Computed values

Q: What does PET-OMAD-S (machine-learned potential) give for a sheet of SnO (+1% biaxial strain in its plane) (remark: doubtful: it relaxed to a cell whose proportions differ from the given one's by over 8%)?
A: The strain energy is 0.783 meV/atom and the mean in-plane stress (σ_xx + σ_yy)/2 (negative in compression) is 0.375 N/m.

Task: estimate the MACE-MPA-0 (machine-learned potential) result for InGa2AlP4 (Pm) (+2% axial strain in the [001] direction).
Answer: strain energy 2.815 meV/atom and uniaxial stress σ (positive in tension) 2.023 GPa

Task: estimate the PET-OMat-S (machine-learned potential) result for TaWMo (Fmm2) (-0.8% biaxial strain in the (001) plane).
Answer: strain energy 2.363 meV/atom and average in-plane stress (tensile positive) -2.892 GPa

Q: What does DFT (PBEsol) give for ScInAl4N6 (Cm) (biaxially strained by -1.5% in the (010) plane)?
A: The strain energy is 5.189 meV/atom and the average in-plane stress (tensile positive) is -4.321 GPa.